Calculated properties

m-HfO2, point defect S_O, O site, CN = 3 (Hf), d_avg = 2.08 Å, M = 1 μB (q = +1), 0 μB (q = 0)
functional: hybrid DFT (HSE06)
remark: it has rearranged away from the named sites; one charge is never the lowest (negative U); the host also self-traps holes; such barriers missed their lab check, and real ones can be far lower
height of the crossing point above the initial-state minimum in the configuration coordinate diagram, hole capture at q = 0: 0.11 eV
Eb (Marcus), hole capture, q = 0: 0.02 eV